Simulation summary

low-density non-crystalline InGaZnO4 (mass density 4.75 g/cm³), O atom (bonded to 2 In and 1 Zn; 3.26 Å from the defect) at an O vacancy (charge 0; the missing O was bonded to 3 In; nearest metals In at 1.9 Å, In at 2.1 Å, In at 2.4 Å, Ga at 3.3 Å and Ga at 3.6 Å) | r2SCAN (remark: such values missed their lab check; a learned potential made the glass) | quadrupole coupling C_Q of ¹⁷O: 5.71 MHz | field-gradient asymmetry η: 0.53
rutile SnO2 (P42/mnm), F on O's site next to N on O's site, in its lowest form at each charge | DD-r2SCAN (remark: not checked against measurements) | relaxation volume (charge +1, Fermi level at the valence band top): 3.5 Å³ | relaxation volume (charge +1, Fermi level at the conduction band bottom): 12.1 Å³
clean (111) surface of copper, MoCl5 adsorbed on a full inhibitor layer of acetic acid (bound by AcOH → C2H3O2* + ½ H2; 6.7 per nm²), 1.48 nm² surface unit cell | r2SCAN+rVV10 (remark: not checked against measurements; the adsorbed precursor is ionized, so this holds only at about one per cell) | molecular adsorption energy (negative if bound): -1.30 eV
2×1-reconstructed Si(001), otherwise H-terminated, reaction SiCl3* + H* → SiCl2* + HCl(g) (elimination from an adsorbed fragment; the group's Cl leaves with the other site's H, and its Si atom bonds to that site) at the two atoms of one dimer (Si-SiCl3 and Si-H), surface cell area 2.36 nm² | RPBE//r2SCAN+rVV10 (remark: not checked against measurements) | reaction energy (to the separated products): 1.79 eV | reaction energy (to the adsorbed products, before desorption): 1.93 eV | desorption energy of the gaseous product: -0.15 eV
gaseous W(C6H6)(CO)2⁻, doublet, anion of: (benzene)dicarbonyltungsten | ωB97X-D3(BJ) | shortest W-C distance (center to ligand): 1.984 Å | longest W-C distance (center to ligand): 2.300 Å | C-W-C angle: 95 degrees | C-W-C6H6 angle: 133 degrees
Ru(0001) with 4.0 Cl per nm² on its terrace, etch step *RuCl + *Cl → RuCl2(g) (the Ru is an adatom, and takes Cl from the terrace), 1.01 nm² cell | RPBE//r2SCAN+rVV10 (remark: not checked against measurements; the product is barely a minimum) | reaction energy (to the adsorbed products, before desorption): 0.45 eV
gaseous (hexafluoroacetylacetonato)(vinyltrimethylsilane)copper (Cu(hfac)(vtms)), O atom (bonded to C and Cu; one of 2 alike), isolated molecular species | RPBE ΔSCF on r2SCAN+rVV10 geometries (remark: its lab check passed, but lacked some of these elements) | core-level O 1s binding energy (from the vacuum level, calibrated to one measured line): 537.94 eV | core-level O 1s binding-energy shift (relative to O bonded to 2 H in gaseous H2O): -1.96 eV
interstitial Ir in amorphous Ta36Si14N50, relaxed from the largest voids, site-averaged | RPBE on r2SCAN geometries (remark: not checked against measurements; a learned potential made the glass; the glass settled further at some sites) | solution energy (against bulk Ir): 0.46 eV
TaCl5 precursor or reactant on an unpassivated monoclinic HfO2(-111) surface, intact molecule, surface coverage 0.76 nm^-2 | r2SCAN+rVV10 | deformation energy of the surface: 1.55 eV | deformation energy of the adsorbate: 1.63 eV | interaction energy of the deformed adsorbate and surface: -6.68 eV | nonlocal dispersion term of the adsorption energy: -0.68 eV | zero-point energy change on adsorption: 0.02 eV | highest harmonic wavenumber of the adsorbate: 378 cm-1
bare monoclinic-phase ZrO2 (-111) substrate, surface Zr atom (bonded to 6 O, and to F of the adsorbate; 1.4 Å below the adsorbate-free surface's top heavy atom) beside intact adsorbed hexafluoroacetylacetone (enol), adsorbed at an areal density of 0.75/nm² | r2SCAN on r2SCAN+rVV10 geometries (remark: at best metastable, as a reacted form is lower) | Bader charge of Zr (ground state): 2.65 e | Bader charge of Zr (with the core hole, counting its charge): 2.69 e
gallium nitride (GaN), H in an interstitial position | HSE06 (remark: the host's gap may be too narrow) | transition level above valence band (+1/-1): 2.84 eV | transition level below conduction band (+1/-1): 0.38 eV
O vacancy with added F near the interface of amorphous HfO2 on monolayer WSe2, 2.0 Å into the a-HfO2 from interface 1 | HISS (remark: one site in one model; the defect moves or rebonds away from this site; includes a wider rearrangement of the stack; a lower structure may be missing; not checked against measurements) | passivation reaction energy (negative if exothermic) exchanging atoms with F2 molecules (Fermi level at mid-gap of monolayer WSe2): -5.68 eV | passivation reaction energy (negative if exothermic) from HF, releasing 1/2 H2 (Fermi level at mid-gap of monolayer WSe2): -2.64 eV
wurtzite GaN with Sc on 33.3% of the cation sites, (0001) film at -1% biaxial strain, one quasi-random Ga32Sc16N48 cell, single domain | r2SCAN+rVV10 (remark: this method missed its lab check) | piezoelectric constant d33,f of a clamped film (along its normal): 5.44 pm/V
zinc-blende Ge0.5Si0.5, Fe-on-Ge substitution, BTE-RTA at 300 K, ordered configuration, neutral defect density 1 × 10^20 cm^-3 | PBEsol (partly with r2SCAN force constants) + T-matrix and Boltzmann transport (remark: the same calculation in r2SCAN missed its lab check; from a small supercell, whose images affect the defect strongly; the real, disordered material conducts heat much less well) | phonon frequency (below which 50% of the heat is carried): 1.6 THz | phonon mean free path (below which 50% of the heat is carried): 810 nm
the reaction SiFCH3* → CH3* + SiF* on Si-terminated NbSi2(10-12) | rev-vdW-DF2 (remark: not checked against measurements) | reaction energy (each species adsorbed separately): -0.49 eV
a-InGaZnO (In:Ga:Zn = 5:1:6), O atom (bonded to 2 In and 1 Zn; 3.75 Å from the defect) at interstitial H (charge -1; as H on metal; nearest metals In at 1.9 Å, In at 2.0 Å, In at 2.2 Å, Zn at 2.9 Å and In at 3.5 Å) | r2SCAN (remark: not checked against measurements; a learned potential made the glass; usually not the lowest form at this charge; includes a lasting rearrangement of the glass; without the cell's charged background, about 0.2 eV higher per unit of positive charge; with the core hole its sign may differ) | initial-state O 1s binding-energy shift (relative to its element's mean in the defect-free film): -0.24 eV | initial-state O 1s binding-energy shift (relative to the same atom without the defect): -0.11 eV
non-crystalline In2O3, O atom (bonded to 3 In at 2.06 to 2.11 Å), defect-free, melt-quenched sample 4 | LAK on r2SCAN geometries (remark: such values missed their lab check; a learned potential made the glass) | quadrupole coupling C_Q of ¹⁷O: 5.75 MHz
TiN (100), bare, TiCl4 adsorbed on a full inhibitor layer of acetic acid (bound by AcOH → C2H3O2* + ½ H2; 5.6 per nm²), less one molecule per cell,, 1.78 nm² surface unit cell, gas-phase pressure of 10 Pa | transition-state theory on optB88-vdW//r2SCAN+rVV10 (remark: not checked against measurements; with estimated vibrations) | log10 of the equilibrium fractional coverage by the intact molecule, ignoring reactions (250 °C): 0.0
α-cristobalite SiO2 (101) with silanol number αOH = 4.9 nm⁻² (single silanols), Hf atom (bonded to 4 O, and to O of the surface) of intact adsorbed Hf(OiPr)4, adsorbed at an areal density of 0.61/nm² | r2SCAN ΔSCF on r2SCAN+rVV10 geometries (remark: not checked against measurements; at best metastable, as a reacted form is lower; less sure for a transition metal in a compound) | core-level Hf 4f7/2 binding-energy shift (relative to Hf bonded to 4 O in gaseous Hf(OiPr)4): 0.10 eV | initial-state part of the Hf 4f7/2 shift (relative to Hf bonded to 4 O in gaseous Hf(OiPr)4): 0.69 eV | final-state (screening) part of the Hf 4f7/2 shift (relative to Hf bonded to 4 O in gaseous Hf(OiPr)4): -0.59 eV
CoSi2(111) (bare, Si-Co-Si termination), surface Co atom (bonded to 7 Si, and to Al of the adsorbate; 0.6 Å below the adsorbate-free surface's top heavy atom; one of 2 alike) beside reacted AlHMe2 (split into CH3Al (on Co and Si), H (on Co and Si) and CH3 (on Si)), adsorbed at an areal density of 0.91/nm² | r2SCAN+rVV10 (remark: other products may be lower) | shortest bond length Co-Si: 2.24 Å | longest bond length Co-Si: 2.36 Å | bond length Co-Al (to the adsorbate): 2.72 Å
glassy Al2O3, reaction Al-O + H2 → Al-H + H-O of one molecule with one Al-O bond, attack on Al bonded to 5 O, cleaving one typical 1.78 Å bond to O that links 3 Al, at 129° and 136° to that bond | r2SCAN+rVV10 (remark: a learned potential made the glass) | zero-point correction to the energy of the molecule beside the bond before it reacts (relative to the free gas and the empty glass): 0.14 eV
second transition state in the aqueous cleavage of the Si-F bond of Si(OH)3-F by water (helped by NH4⁺), 3 further explicit waters, etchant at 1 mol/L, associative path; at this point: H transfer | B3LYP-D4/C-PCM | Si-F distance (bond to the leaving group): 1.731 Å | magnitude of the imaginary frequency: 348 cm-1
near-interface hydrogen interstitial in HfO2/SiO2/strained Si0.75Ge0.25(001) (lattice-matched in plane to Si), within Si0.75Ge0.25 at 0.5 Å from interface 4, formed by its lower (001) surface and SiO2, with bonds to 1 Si and 1 Si in charge states +1 and -1, respectively | HISS (remark: one site in one model; a metastable level in HSE06; the same calculation in HSE06 missed its lab check) | transition level above valence band of Si0.75Ge0.25 (+1/0): 0.82 eV | transition level above valence band of Si0.75Ge0.25 (0/-1): 0.48 eV
gaseous Y(OMe)2, name: dimethoxoyttrium | ωB97M-V//ωB97X-D3(BJ) | Y 5s share of the orbital emptied by vertical ionization: 72 % | Y 4d share of the orbital emptied by vertical ionization: 13 % | share of the orbital emptied by vertical ionization that lies outside the free atoms' occupied shells: 13 % | root-mean-square radius of the orbital emptied by vertical ionization: 2.1 Å